model Ru native oxide: disordered RuO2 overlayer on Ru(0001), 3.8 OH per nm², bis(ethylcyclopentadienyl)ruthenium adsorbed on a full inhibitor layer of butanethiol (bound by BuSH + OH* → C4H9S* + H2O; 3.8 per nm²), 1.57 nm² cell | r²SCAN+rVV10 (remark: not checked against measurements; one patch of a glass that a learned potential made) | molecular adsorption energy (negative if bound) -0.73 eV
bare Ru(0001), reaction C2F3O2* + H2 → CF3COOH + H* at a full inhibitor layer of CF3COOH (bound by CF3COOH → C2O2F3* + ½ H2; 6.3 per nm²), 1.57 nm² cell, gas at 10 Pa | transition-state theory on optB88-vdW//r²SCAN+rVV10 (remark: r2SCAN+rVV10 missed its lab check on layers' densities and losses; the loss may only thin the layer) | log10(net TOF / s⁻¹) at 150 °C, without competing reactions -3.7 | log10(net TOF / s⁻¹) at 250 °C, without competing reactions -2.5 | log10(net TOF / s⁻¹) at 350 °C, without competing reactions -1.7 | log10(net TOF / s⁻¹) at 450 °C, without competing reactions -1.1
bare amorphous HfO2, reaction Mo(PhEt)2 → Mo(PhEt)* + PhEt (Mo(PhEt)2 = bis(ethylbenzene)molybdenum), 1.19 nm² cell, gas at 10 Pa | transition-state theory on rev-vdW-DF2//r²SCAN+rVV10 (remark: this method missed its lab check on sticking probabilities; a higher saddle may lie on the way; a lower path may exist; an unconfirmed saddle; an upper limit; crowded by its periodic images; one patch of a glass that a learned potential made) | Arrhenius activation energy for reaction from the adsorbed state (250 °C) 1.66 eV | common logarithm of the forward reaction rate coefficient (per second, from the adsorbed state) at 250 °C -3.4
Si(100)-(2×1), with one NH2 and one H on each dimer, and every NH2 on the same side of the row, bis(ethylcyclopentadienyl)ruthenium adsorbed on a full inhibitor layer of butanethiol (bound by BuSH + NH2* → C4H9S* + NH3; 3.4 per nm²), less one molecule per cell,, 1.18 nm² cell, gas at 10 Pa | transition-state theory on optB88-vdW//r²SCAN+rVV10 (remark: not checked against measurements; crowded by its periodic images; with estimated vibrations) | log10(θ) at adsorption-desorption equilibrium for the intact molecule, 250 °C, reactions ignored -1.3
bare W(110) surface, reaction ZrCp(NMe2)3 → C11H22N3Zr* + H* (by C-H scission; ZrCp(NMe2)3 = (cyclopentadienyl)tris(dimethylamido)zirconium) at a full inhibitor layer of butanethiol (bound by BuSH → C4H9S* + ½ H2; 6.1 per nm²), 1.48 nm² cell | optB88-vdW//r²SCAN+rVV10 (remark: not checked against measurements; from a constrained structure, not a true saddle) | E_TS relative to the separated reactants 6.39 eV | ΔE‡ (from the adsorbed state) 7.09 eV | transition-state destabilization by the inhibitor (positive if raised), inhibited minus uninhibited surface at their respective best sites 9.21 eV
bare Cu(111) surface, reaction Ru(acac)2(CO)2 → Ru(acac)(CO)2* + acac* (Ru(acac)2(CO)2 = bis(acetylacetonato)dicarbonylruthenium), 1.48 nm² cell | rev-vdW-DF2//r²SCAN+rVV10 (remark: not checked against measurements) | ΔE, separated reactants → adsorbed products, annealed surface -1.27 eV
bare TiN(100), full inhibitor layer of 1-hexene (bound by BuCHCH2 → C6H11* + ½ H2), 1.78 nm² cell, 3.4 molecules per nm² | r²SCAN+rVV10 (remark: this method missed its lab check on layers' densities and losses; its electronic state is in doubt; the full layer is unfavourable at 200 °C and 100 Pa; this layer may not form) | total reaction energy of the layer divided by its number of molecules -0.63 eV
dehydrated surface of amorphous SiO2 bearing strained, exposed Si centers and 1.4 free OH groups per square nanometer, tricarbonyl(trimethylenemethane)ruthenium adsorbed on a full inhibitor layer of (dimethylamino)trimethylsilane (bound by SiMe3(NMe2) → SiC3H9* + C2H6N*; 0.7 per nm²), 1.45 nm² cell | optB88-vdW//r²SCAN+rVV10 (remark: not checked against measurements; one patch of a glass that a learned potential made; the slab has a lower form) | molecular adsorption energy (negative if bound) -0.94 eV
amorphous MoO3, OH coverage 4.1 nm⁻² (native MoOx model), reaction O-H* + MoCl5 → O-MoCl4* + HCl at a full inhibitor layer of bis(dimethylamino)dimethylsilane (bound by SiMe2(NMe2)2 + H* → SiC4H12N* + C2H7N; 2.0 per nm²), less one molecule per cell,, 1.46 nm² cell | rev-vdW-DF2//r²SCAN+rVV10 (remark: not checked against measurements; one patch of a glass that a learned potential made; the reference layer relaxed to a lower form; the top may be a constrained point on the way into the layer) | E_TS relative to the separated reactants -0.83 eV | transition-state destabilization by the inhibitor (positive if raised), inhibited minus uninhibited surface at their respective best sites -0.61 eV
amorphous Al2O3 with 7.2 OH/nm², MoO2Cl2 adsorbed on a full inhibitor layer of octylphosphonic acid (bound by OctPO3H2 → OctPO3H2*; 4.5 per nm²), 1.11 nm² cell | rev-vdW-DF2//r²SCAN+rVV10 (remark: not checked against measurements; one patch of a glass that a learned potential made; the reference layer relaxed to a lower form; the slab has a lower form) | molecular adsorption energy (negative if bound) -0.34 eV
bare Mo(110) surface, reaction Ru(acac)2(CO)2 → C12H13O6Ru* + H* (by C-H scission; Ru(acac)2(CO)2 = bis(acetylacetonato)dicarbonylruthenium), 1.54 nm² cell | rev-vdW-DF2//r²SCAN+rVV10 (remark: not checked against measurements) | ΔE, separated reactants → adsorbed products, annealed surface -5.95 eV
amorphous Si3N4 surface with 4.3 NH2 nm⁻² and 4.3 NH nm⁻², reaction N-H* + Mn(EtCp)2 → N-Mn(EtCp)* + EtCpH (Mn(EtCp)2 = bis(ethylcyclopentadienyl)manganese), 1.16 nm² cell | r²SCAN+rVV10 (remark: this method missed its lab check on barriers; crowded by its periodic images; includes a change of spin, on which the methods differ by about 1 eV; its edge-sharing tetrahedra may be unusually reactive; one patch of a glass that a learned potential made; the slab has a lower form) | ΔE‡ (from the adsorbed state) 0.90 eV